DFT results

crystal; symmetry; theory; result
triclinic C26H28N6; P-1, No. 2; r²SCAN+rVV10 shifted to the HSE06 gap; "onset of direct absorption at 1 per μm 4.58 eV; theoretical onset above band gap 0.09 eV; onset of direct absorption at 10 per μm 5.42 eV; direct absorption at 589 nm 0.00 per μm; efficiency of an ideal solar cell 0.5 μm thick by direct absorption 0.0 %"
Pr6Pd13Cd4; Im-3m; r²SCAN; "colour CIELAB (L*) 78; colour CIELAB (a*) 0.00; colour CIELAB (b*) 1; colour CIELAB (C*) 1"